Simulation summary

Within DD-PBE0 on HSE06 geometries, the hydrogen–fluorine complex (H(i)–F(O)) in magnesium oxide (MgO) (charge +1, spin 1/2, about C3v symmetry, nucleus: Mg with 6 O at 2.08 to 2.12 Å, 3.59 Å from the atom with the most spin, mean of 6 alike) (remark: this charge is never the stable one; the isotropic part lacks core polarization) is found to have an isotropic hyperfine constant a(²⁵Mg) of -0.60 MHz and a ²⁵Mg axial hyperfine parameter b (A∥ = a + 2b) of -0.18 MHz.

The magnesium–carbon complex (Mg(Al)–C(N)) in aluminum nitride (AlN) (charge -1, spin 1/2, about C3v symmetry, nucleus: Mg with 3 N at 2.01 to 2.02 Å and 1 C at 2.16 Å, part of the defect, 2.16 Å from the atom with the most spin) was studied in PBEsol on HSE06 geometries (remark: the isotropic part lacks core polarization), where its isotropic hyperfine constant a(²⁵Mg) equals -10.4 MHz and its ²⁵Mg axial hyperfine parameter b (A∥ = a + 2b) equals -3.46 MHz.